{"compound": "ordered Cs₀.₂₅Rb₀.₇₅Sr₀.₅Ca₀.₅As", "space_group": "Fmm2, No. 42", "method": "PBEsol", "theoretical E_g^dir [eV]": 1.183}